fluorine diffusion along the [-111]-tilt Σ13 (431) symmetric grain boundary in bcc W; RPBE (remark: the same calculation in r2SCAN missed its lab check); relative energy of substitutional F, referenced to the most stable F state there: 0.50 eV; energy of the F interstitial relative to the lowest-energy F configuration there: 0.00 eV